Calculated properties

When FeNi2(110) surface in No. 139 (8.9 Å slab) is calculated with AM05 (remark: doubtful: it includes the strain energy of another functional's geometry), the surface energy per unit area is 2.90 J/m².
We ran DFT-PBEsol on alpha-TiO(100) surface (14.1 Å slab) and found that its surface energy per unit area is 2.50 J/m².
We ran DFT-r2SCAN on bcc Mo(110) surface (15.5 Å slab) and found that its surface energy per unit area is 3.00 J/m². Experimentally, Mo (Im-3m) has a mean surface energy of 1.96 J/m² (solid-vapor, at the melting point).
We ran DFT-PBE on KFe2As2(101) surface in No. 139 (7.2 Å slab) and found that its surface energy per unit area is 0.81 J/m².
We ran PET-OMAD-S (machine-learned potential) on AlBNP(11-20) surface in No. 156 (9.5 Å slab) and found that its surface energy per unit area is 1.44 J/m².
When SrFe2As2(101) surface in No. 139 (11.3 Å slab) is calculated with DFT-r2SCAN (remark: doubtful: it includes the strain energy of another functional's geometry), the surface energy per unit area is 1.37 J/m².
We ran DFT-r2SCAN on TiNbRu4Al2(10-10) surface in No. 166 (6.2 Å slab) (remark: doubtful: it includes the strain energy of another functional's geometry) and found that its surface energy per unit area is 2.96 J/m².
When the (11-20) surface of CoPd in R-3m (6.6 Å film) is calculated with MACE-MPA-0 (machine-learned potential), the surface energy per unit area is 1.66 J/m².
We ran SCAN on TlGaPAs(11-20) surface in No. 160 (6.2 Å slab) (remark: doubtful: it includes the strain energy of another functional's geometry) and found that its surface energy per unit area is 0.60 J/m².
When ordered W0.6Mo0.4(100) surface in No. 12 (12.8 Å slab) is calculated with revPBE (remark: doubtful: it includes the strain energy of another functional's geometry), the surface energy per unit area is 3.25 J/m².
We ran DFT-PBE on NbMoAs2(100) surface in No. 44 (5.0 Å slab) (remark: doubtful: it includes the strain energy of another functional's geometry) and found that its surface energy per unit area is 1.50 J/m².
We ran PBE+D4 on the (010) surface of Cd2Hg3Se2Te3 in Cm (9.2 Å film) (remark: doubtful: it includes the strain energy of another functional's geometry) and found that its surface energy per unit area is 0.30 J/m².
We ran PET-OMAD-S (machine-learned potential) on chalcopyrite CuAlS2(110) surface in No. 122 (3.7 Å slab) and found that its surface energy per unit area is 0.48 J/m².
We ran PW91 on ordered Mg0.5Zn0.5O(010) surface in No. 12 (7.5 Å slab) (remark: doubtful: it includes the strain energy of another functional's geometry) and found that its surface energy per unit area is 2.04 J/m².
We ran MACE-MPA-0 (machine-learned potential) on ordered In0.5Al0.5N(11-20) surface in No. 156 (10.0 Å slab) and found that its surface energy per unit area is 1.27 J/m².
We ran vdW-DF on B2NP(11-20) surface in No. 160 (7.2 Å slab) (remark: doubtful: it includes the strain energy of another functional's geometry) and found that its surface energy per unit area is 0.49 J/m².